bare W(110), HfCl4 adsorbed on a full inhibitor layer of 1,2-ethanedithiol (bound by ethanedithiol → C2H5S2* + ½ H2; 3.4 per nm²), 1.48 nm² cell by transition-state theory on r2SCAN+rVV10 (remark: not checked against measurements; it binds more strongly between the inhibitors; rates may be too high at low temperature; with estimated vibrations) -> log10 of the prefactor of molecular desorption in s⁻¹ (250 °C) 18.3
clean TiN(100), reaction [C4H9S]* + SiH3(NSi2H6) → NSi2H6* + [C4H9S]SiH3 at a full inhibitor layer of butanethiol (bound by BuSH → C4H9S* + ½ H2; 5.6 per nm²), surface cell area 1.78 nm², p = 10 Pa by transition-state theory on optB88-vdW//r2SCAN+rVV10 (remark: not checked against measurements; from a constrained structure, not a true saddle; the final products' energy is unknown; the reference layer relaxed to a lower form; with estimated vibrations) -> log10 of the net rate per site in s⁻¹, ignoring competing reactions (150 °C) -55.9, log10 of the net rate per site in s⁻¹, ignoring competing reactions (250 °C) -45.9, log10 of the net rate per site in s⁻¹, ignoring competing reactions (350 °C) -39.1
amorphous HfO2 with 6.7×10¹⁴ OH/cm², reaction Si3H8 → SiH2(SiH3)* + SiH3*, surface cell area 1.19 nm², p = 10 Pa by transition-state theory on optB88-vdW//r2SCAN+rVV10 (remark: r2SCAN+rVV10 missed its lab check on sticking probabilities; a higher saddle may lie on the way; a lower path may exist; one patch of a glass that a learned potential made; other bonds change too; with estimated vibrations) -> log10 of the rate constant of the reaction from the adsorbed state in s⁻¹ (250 °C) -0.4
a-SiO2 (4.1 Si-CH3/nm²), bis(cyclopentadienyl)ruthenium adsorbed, 1.45 nm² supercell by optB88-vdW//r2SCAN+rVV10 (remark: not checked against measurements; one patch of a glass that a learned potential made; the slab may have a lower form) -> molecular adsorption energy (negative if bound) -0.68 eV
bare Ru(0001), (cyclopentadienyl)tris(dimethylamido)hafnium adsorbed on a full inhibitor layer of benzenethiol (bound by PhSH → C6H5S* + ½ H2; 1.9 per nm²), less one molecule per cell,, 1.57 nm² cell by transition-state theory on optB88-vdW//r2SCAN+rVV10 (remark: not checked against measurements; the inhibitors move aside, over an unknown barrier; with estimated vibrations) -> Arrhenius activation energy of molecular desorption (250 °C) 1.64 eV, log10 of the rate constant of molecular desorption in s⁻¹ (150 °C) 4.2, log10 of the rate constant of molecular desorption in s⁻¹ (250 °C) 8.0, log10 of the rate constant of molecular desorption in s⁻¹ (350 °C) 10.5
clean Cu(100) surface, reaction Ru(EtCp)2 → C14H17Ru* + H* (by C-H scission; Ru(EtCp)2 = bis(ethylcyclopentadienyl)ruthenium) at a full inhibitor layer of aniline (bound by aniline → C6H6N* + ½ H2; 3.9 per nm²), less one molecule per cell,, 1.01 nm² supercell by rev-vdW-DF2//r2SCAN+rVV10 (remark: not checked against measurements; crowded by its periodic images; the inhibitors move aside, over an unknown barrier) -> activation barrier (from the adsorbed state) 1.54 eV